Computed values

[DFT-HSE06] lutetium tantalum niobium oxide Lu2TaNbO8 in P2, monoclinic, Br_O center (site 1 of 4), 1 out of 16: calculated widest gap near the Fermi level = 3.222 eV, calculated gap between filled and empty levels = 1.858 eV, net spin moment of the cell = 1 μB, largest spin moment on one atom = 0.400 μB
[DFT-PBE] InB3P2Sb2 in R3m, rhombohedral, (11-20) surface, 3.7 Å thick film: surface energy = 0.43 J/m²
[rVV10] Cd2AsPSe6 in R3, rhombohedral, nanosheet, 2-layer slab (remark: doubtful): electron affinity = 5.10 eV
[DFT-PBE] AlGa2PAs2 in I-4m2, tetragonal, (1 0 0) surface, 7.9 Å thick film: ionization potential = 5.10 eV